First-principles data

RPBE//rev-vdW-DF2 run on CH2CH2I* on CH2CHCH2-precovered Mo(110), 2.7 CH2CHCH2 nm⁻², 1.12 nm² surface supercell (remark: the same calculation in rev-vdW-DF2 missed its lab check on clean surfaces; an adsorbed state may be short-lived) finished: change in E_ads with respect to the pristine surface (positive = less strongly bound) = 0.21 eV
optB88-vdW//rev-vdW-DF2 run on Ru(chd) adsorbed on Ru(0001) precovered with 7.5 CO per nm², 1.59 nm² cell, chd: 1,3-cyclohexadiene (remark: the same calculation in rev-vdW-DF2 missed its lab check on clean surfaces; the clean surface's cell may differ in width) finished: change in E_ads with respect to the pristine surface (positive = less strongly bound) = 0.23 eV